First-principles data

| Compound | System | Theory | Remark | Result |
|---|---|---|---|---|
| amorphous HfO2 with 6.7 OH/nm² | reaction O-H* + HfCp(NMe2)3 → O-Hf(C5H5)(NMe2)2* + HNMe2 (HfCp(NMe2)3 = (cyclopentadienyl)tris(dimethylamido)hafnium) at a full inhibitor layer of butyl(dimethylamino)dimethylsilane (bound by SiMe2(nBu)(NMe2) + H* → SiC6H15* + C2H7N; 2.5 per nm²), less one molecule per cell,, at a gas pressure of 10 Pa, in a 1.19 nm² simulation cell | transition-state theory on rev-vdW-DF2//r2SCAN+rVV10 | not checked against measurements; one patch of a glass that a learned potential made; with estimated vibrations | Arrhenius activation energy referenced to the adsorbed state at 250 °C 1.05 eV; decadic logarithm of the rate coefficient in s⁻¹ for reaction out of the adsorbed state at 250 °C -0.8; log10 of the back-reaction rate constant in s⁻¹ at 250 °C 8.9; log10 of the reaction probability per surface collision at 250 °C -12.8 |
| amorphous SiO2 with 4.1 OH/nm² | reaction O-H* + HfCl4 → O-HfCl3* + HCl at a full inhibitor layer of dichlorodimethylsilane (bound by SiMe2Cl2 + H* → SiC2H6Cl* + HCl; 2.8 per nm²), at a gas pressure of 10 Pa, in a 1.45 nm² simulation cell | transition-state theory on optB88-vdW//r2SCAN+rVV10 | not checked against measurements; one patch of a glass that a learned potential made; the slab has a lower form; with estimated vibrations | Arrhenius activation energy referenced to the adsorbed state at 250 °C 0.70 eV; decadic logarithm of the rate coefficient in s⁻¹ for reaction out of the adsorbed state at 250 °C 6.4; log10 of the back-reaction rate constant in s⁻¹ at 250 °C 9.7; −kB d ln k_des/d(1/T) of the gaseous product at 250 °C 0.37 eV; common logarithm of k_des in s⁻¹ for the volatile product at 250 °C 12.0; log10 of the reaction probability per surface collision at 250 °C -5.4 |
| NH2/NH-terminated amorphous Si3N4 (4.3 NH2/nm², 4.3 NH/nm²) | reaction N-H* + SiPh(OMe)3 → N-SiPh(OMe)2* + MeOH (SiPh(OMe)3 = trimethoxy(phenyl)silane), at a gas pressure of 10 Pa, in a 1.16 nm² simulation cell | transition-state theory on ωB97M-V//r2SCAN+rVV10 | r2SCAN+rVV10 missed its lab check on sticking probabilities; its edge-sharing tetrahedra may be unusually reactive; one patch of a glass that a learned potential made; the adsorbed and transition states count from slightly different forms of the surface; the slab has a lower form | Arrhenius activation energy referenced to the adsorbed state at 250 °C 1.32 eV; decadic logarithm of the rate coefficient in s⁻¹ for reaction out of the adsorbed state at 250 °C -1.9 |
| clean W(110) | reaction [C2H3O2]* + Mo(MeCp)(CO)2(NO) → [C2H3O2]Mo(MeCp)(CO)(NO)* + CO (Mo(MeCp)(CO)2(NO) = dicarbonyl(methylcyclopentadienyl)(nitrosyl)molybdenum) at a full inhibitor layer of acetic acid (bound by AcOH → C2H3O2* + ½ H2; 7.4 per nm²), at a gas pressure of 10 Pa, in a 1.48 nm² simulation cell | transition-state theory on rev-vdW-DF2//r2SCAN+rVV10 | not checked against measurements; an unconfirmed saddle; with estimated vibrations | Arrhenius activation energy referenced to the adsorbed state at 250 °C 1.72 eV; decadic logarithm of the rate coefficient in s⁻¹ for reaction out of the adsorbed state at 250 °C -7.7; log10 of the back-reaction rate constant in s⁻¹ at 250 °C 8.5; log10 of the reaction probability per surface collision at 250 °C -22.6 |
| Ru(0001) with 1 ML of H in fcc hollow sites | reaction HfCl4 → HfCl3* + Cl*, at a gas pressure of 10 Pa, in a 1.01 nm² simulation cell | transition-state theory on rev-vdW-DF2//r2SCAN+rVV10 | this method missed its lab check on sticking probabilities; another reaction may be faster | Arrhenius activation energy referenced to the adsorbed state at 250 °C 1.06 eV; decadic logarithm of the rate coefficient in s⁻¹ for reaction out of the adsorbed state at 250 °C 1.6; log10 of the back-reaction rate constant in s⁻¹ at 250 °C 6.2; log10 of the forward rate per site in s⁻¹ at 250 °C, ignoring the reverse reaction -7.6 |
| bare TiN(100) | reaction Ru(PhEt)(Et-chd) → Ru(PhEt)* + Et-chd* (Ru(PhEt)(Et-chd) = (1-ethyl-1,4-cyclohexadiene)(ethylbenzene)ruthenium) at a full inhibitor layer of acetic acid (bound by AcOH → C2H3O2* + ½ H2; 5.6 per nm²), less one molecule per cell,, 1.78 nm² cell, gas at 10 Pa | transition-state theory on optB88-vdW//r2SCAN+rVV10 | not checked against measurements; a spectator ligand has slipped on or left its metal; from a constrained structure, not a true saddle; with estimated vibrations | Arrhenius activation energy referenced to the adsorbed state at 250 °C 3.09 eV; decadic logarithm of the rate coefficient in s⁻¹ for reaction out of the adsorbed state at 250 °C -15.8; log10 of the back-reaction rate constant in s⁻¹ at 250 °C -17.1; log10 of the reaction probability per surface collision at 250 °C -23.2 |
| clean Cu(111) | reaction PhCOOH → C7H5O2* + H* (by O-H scission; PhCOOH = benzoic acid), at a gas pressure of 10 Pa, in a 0.88 nm² simulation cell | transition-state theory on r2SCAN+rVV10 | this method missed its lab check on sticking probabilities | Arrhenius activation energy referenced to the adsorbed state at 250 °C 0.54 eV; lg(A/s⁻¹) for the forward reaction of the adsorbed reactant, T = 250 °C 12.6; decadic logarithm of the rate coefficient in s⁻¹ for reaction out of the adsorbed state at 250 °C 7.4; log10 of the back-reaction rate constant in s⁻¹ at 250 °C 4.4; log10 of the reaction probability per surface collision at 250 °C -0.8 |